First-principles data

[r2SCAN+rVV10] α-Al₂O₃(0001) hydroxylated to 15.3 bridging OH/nm², reaction O-H* + Sn(OMe)4 → O-Sn(OMe)3* + MeOH (first ligand exchange), simulation box cross-sectional area: 1.37 nm2: TS bond length of the new H-O bond = 1.79 Å, TS bond length of the new Sn-O bond = 2.04 Å, saddle-point distance R(O···H) of the bond broken in the reaction = 0.99 Å, saddle-point distance R(Sn···O) of the bond broken in the reaction = 2.03 Å, imaginary wavenumber of the transition state (lower limit) = 947 1/cm